Calculated properties

compound  symmetry  system  functional  remark  specific surface energy [J m⁻²]
Nb₂W₆Mn  P3̄m1, trigonal  (112̄0) surface plane  r²SCAN  -  3.02
SrO₂  C2, monoclinic  (001) surface plane  r²SCAN  may be polar  0.32